Calculated properties

W2MoS3Se3 in Cm, -1.6% equibiaxial strain in (001) by optB88-vdW → volume 20 Å³ per atom
TaNbS5 in Pmm2 by r²SCAN → harmonic average of the effective mass of holes over crystal directions 1.586 m₀